| crystal | space group | system | method | result |
|---|---|---|---|---|
| FeLaGeSi | Cmcm | (150)-oriented surface | r2SCAN | surface energy γ 0.95 J m⁻² |
| Y2C3 (yttrium sesquicarbide) | C2/m | - | the learned potential PET-MAD, at its own relaxed structure and not DFT's | MLIP-relaxed volume 13.95 Å3/atom; E_f (MLIP energies, MLIP-relaxed geometries) -0.362 eV/atom; formation energy with respect to competing phases, with relaxations and energies from the same ML interatomic potential 111 meV/atom |
| MnTe2O5 | P42/nbc | - | r2SCAN+U | crystallographic density Dx 5.14 g/cm3; decomposition energy (negative if stable) 3 meV/atom |
| HgAu3V10Nb2 | Pmmm | - | PBEsol | shear elastic modulus 71 GPa; Young's modulus (Y) 189 GPa |